DFT results

r2SCAN+U predicts that Sr4Cu2O7 (Cmmm) has an energy of formation of -2.1 eV per atom.

DFT (r2SCAN) predicts that AuCu3-type YPt3 has a resistivity at 300 K of 14 μΩ cm.

r2SCAN+U predicts that orthorhombic Mg3Fe2O7 (#36) has a net moment of 0.0 μB per atom.

r2SCAN+rVV10 predicts that Ag5Hg4P8Cl5 (C2/m) has a shear modulus of 21 GPa and a Young's modulus of 56 GPa.

DFT (r2SCAN) gives rhombohedral Y2S3 (#167) an energy of formation of -2.4 eV per atom. Experiment gives Y2S3 (P21/m) a formation enthalpy of -1180 kJ/mol (298 K).

AMSET without the carriers' screening of phonons (r2SCAN's bands fitted to HSE06's, with spin-orbit coupling) gives orthorhombic Sr3P4 (#43) a mobility of holes at 600 K by AMSET of 3 cm²/(V s), a peak power factor with holes at 600 K by AMSET of 8.5 μW/(cm K²), a Seebeck coefficient with 10¹⁹ holes per cm³ at 600 K by AMSET of 543 μV/K, a peak figure of merit with holes at 600 K for an assumed lattice of 0.44, a mobility of holes at 600 K by AMSET along the second-best axis of 3 cm²/(V s) and a rate at which polar phonons scatter holes in the pure crystal at 600 K of 269.6 per ps.

r2SCAN+rVV10 gives the (21-34) surface of YBi3S6 (R-3) a surface energy of 0.5 J/m².

DFT (r2SCAN) predicts that TlHoTe2 (R-3m) has a bulk modulus of 34 GPa.

DFT (r2SCAN) gives the (100) surface of Ba2La2O5 (Pbam) an ionization potential of 3.9 eV.

DFT (r2SCAN) gives monoclinic Ca2Si2Sb3P (101) (#5) an ionization potential of 4.9 eV.

DFT (r2SCAN) predicts that tetragonal Nd2Cu2Tl (#127) (no spin) has a density of 8.92 g/cm³ and a states at Fermi level of 0.705 per eV per atom.

r2SCAN+rVV10, harmonic gives monoclinic Zn2Sn2SbAs3 (#5) a root-mean-square displacement of Sb along one axis at 298 K by r2SCAN with dispersion forces of 0.1041 Å.

DFT (r2SCAN) predicts that orthorhombic Ta2O5 (110) (#59) has an ionization potential of 6.8 eV.

r2SCAN+rVV10 predicts that orthorhombic Hg2CdTe2S (#44) (temperature: 300) has a share of the heat-carrying phonons' scattering that is by four-phonon collisions at 300 K by the Boltzmann equation in r2SCAN of 42.9 % and a free path beyond which half of the heat is carried at 300 K by the Boltzmann equation in r2SCAN of 5.9 nm.

DFT (r2SCAN) predicts that tetragonal Tl2MnSnTe4 (#121) has a shear modulus of 12 GPa and a Young's modulus of 32 GPa.

r2SCAN+rVV10, from the optical spectrum gives HfSBr (R3m) a plasma energy of the free electrons of 1.65 eV.

r2SCAN+rVV10 gives orthorhombic BaMnS2 (011) (#62) a surface energy of 0.7 J/m².

DFT (r2SCAN) predicts that hexagonal Zr5Sb3S (#193) has a bulk modulus of 123 GPa.

DFT (r2SCAN) predicts that hexagonal Ti4SiC2 (10-10) (#194) has a surface energy of 2.2 J/m².

DFT (r2SCAN) predicts that tetragonal TiNi6Cu (#123) has an energy of formation of -0.2 eV per atom.

Meep, on r2SCAN gives orthorhombic Pr2Ga2Ge (#71) a wire-grid extinction ratio at 365 nm of 30.9 dB and a wire-grid transmittance at 365 nm of 67 %.

r2SCAN+rVV10 predicts that tetragonal Pb2ZrTiO6 (#99) has an energy of formation of -2.7 eV per atom.

Boltzmann equation in r2SCAN+rVV10, with As's mass set to 121.8 gives chalcopyrite MgSnAs2 (#122) (temperature: 300, mass of: As, mass: 121.8) a share of the lattice thermal conductivity that is tunnelling between modes at 300 K by the Boltzmann equation in r2SCAN, with one element's mass changed of 0.80 %, a share of the heat-carrying phonons' scattering that is by four-phonon collisions at 300 K by the Boltzmann equation in r2SCAN, with one element's mass changed of 13.1 %, a free path beyond which half of the heat is carried at 300 K by the Boltzmann equation in r2SCAN, with one element's mass changed of 378.6 nm, a lattice thermal conductivity along a at 300 K by the Boltzmann equation in r2SCAN, with one element's mass changed of 13.34 W/(m K), a lattice thermal conductivity along b at 300 K by the Boltzmann equation in r2SCAN, with one element's mass changed of 13.34 W/(m K) and a lattice thermal conductivity along c at 300 K by the Boltzmann equation in r2SCAN, with one element's mass changed of 14.35 W/(m K).

Boltzmann equation in r2SCAN+rVV10 gives orthorhombic ScInSe3 (#36) a share of the lattice thermal conductivity that is tunnelling between modes at 300 K by the Boltzmann equation in r2SCAN of 2.56 %, a ratio of the best direction's lattice thermal conductivity to the worst's at 300 K by the Boltzmann equation in r2SCAN of 6.58, a lattice thermal conductivity in its worst direction at 300 K by the Boltzmann equation in r2SCAN of 0.94 W/(m K), a mean width of the phonons, as a share of their frequency, at 300 K by the Boltzmann equation in r2SCAN of 1.64 % and a mean lattice thermal conductivity at 300 K by the Boltzmann equation in r2SCAN of 3.93 W/(m K).

DFT (r2SCAN) gives orthorhombic Hf2ZnN (#63) a density of 12.14 g/cm³, an energy above competing phases of 39 meV/atom and a states at Fermi level of 0.39 per eV per atom.

r2SCAN+rVV10 predicts that LiSr4CuO4(CO3)2 (I-42m) has a shear modulus of 37 GPa and a Young's modulus of 98 GPa.

DFT (r2SCAN) predicts that AlTi2V2N3 (P63/mmc) has a chroma C* of 3, a lightness L* of 82, a redness a* of 0.00, a yellowness b* of 3, a least plasma energy over polarisations of 1.02 eV and a ratio of the second-greatest to the greatest of the three principal plasma energies of 0.44.

Boltzmann equation in r2SCAN gives orthorhombic ZnP (#61) a share of the lattice thermal conductivity that is tunnelling between modes at 300 K by the Boltzmann equation in r2SCAN of 3.00 %, a ratio of the lattice thermal conductivity in r2SCAN at 300 K in the best direction to that in the worst of 1.32, a lattice thermal conductivity in r2SCAN at 300 K in the worst direction of 4.44 W/(m K), a mean width of the phonons, as a share of their frequency, in r2SCAN at 300 K of 2.3 % and a mean lattice thermal conductivity at 300 K by the Boltzmann equation in r2SCAN of 5.14 W/(m K).

r2SCANh predicts that monoclinic K2SrTi10O22 (#8) has a static permittivity of 32.

hybrid DFT (HSE06) predicts that monoclinic K2CeCu2S4 (#12) has an energy of formation of -1.3 eV per atom.

r2SCAN+rVV10 gives hexagonal Ba5Bi3 (#193) a volume of 44 Å³ per atom.

DFT (r2SCAN) predicts that the (11-20) surface plane of rhombohedral Ga3O3(AsO4) (#160) has a surface energy of 1.7 J/m².